Computed values

With DFT-HSE06, we obtain for magnesium cadmium zinc sulfide (MgCdZn₂S₄) [I4̄2m, #121] (+0.75% biaxial strain parallel to (001)) a calculated direct band gap of 3.167 eV, a hole effective mass (harmonic mean over directions) of 0.477 m0, a strain energy per atom of 0.470 meV/atom and an average in-plane stress (σxx + σyy)/2 (tensile > 0) of 0.520 GPa.
With LDA+U, we obtain for NiTa2Cl12 [P-1] (-3.6% uniaxial strain along [100]) a maximum site-projected spin moment of 1.613 μ_B.
Calculations on C6H2B2Cl2Se4 [P-1] (at 2 GPa) with evGW@r2SCAN yield a calculated direct band gap of 5.006 eV.
With rVV10, we obtain for Re2 S3 Te5 W2 [P3m1, #156] a magnetic moment per atom of 0.03 Bohr magnetons per atom.
Calculations on potassium silver gold selenide (K₂AgAuSe₂) [C2/m, #12] with DFT-PBEsol yield a mean atomic volume of 28.7 Å³ per atom.
Calculations on the Ti-Ir-Al compound Ti₄IrAl₅ [P4/mmm, #123] with DFT-HSE06 yield a calculated E_gap of 0.00 eV.
Calculations on Mg3Y4Ga [P4/mmm] with DFT-r2SCAN yield a lattice parameter a of 3.729 Å, a lattice parameter c of 15.11 Å, a volumetric mass density of 3.937 g/cm³ and a nearest-neighbor distance averaged over all atoms of 3.217 Å.
Calculations on Ag1 As1 Li2 Te4 [I4̄2m, #121] with DFT-r2SCAN yield a hole effective mass (harmonic mean over directions) of 0.391 m0.
With DFT-r2SCAN, we obtain for rhodium iron nickel oxide (RhFeNi₂O₆) [R3, #146] (ordered R3 structure with 50% unlike-atom pairs) a magnetic moment per atom of 0.70 Bohr magnetons per atom.
Calculations on rubidium oxide (Rb₂O) [Fm3̄m, #225] (at the lattice parameters of K₂O) with DFT-HSE06 yield a calculated E_gap of 3.33 eV.
With HSE06+D3, we obtain for In3GaSe3S [Cm] a lattice parameter a of 17.02 Å, a b lattice parameter of 3.914 Å, a lattice parameter c of 6.794 Å, a volumetric mass density of 5.054 g/cm³, a nearest-neighbor distance averaged over all atoms of 2.526 Å and a lattice parameter β (conventional cell) of 97.20 degrees.
Calculations on Al4InP2Sb3 [Imm2] (+0.75% uniaxial strain along [001]) with vdW-DF2 (remark: doubtful: the gap is so narrow that the bands may be inverted) yield a hole effective mass (harmonic mean over directions) of 0.114 m0.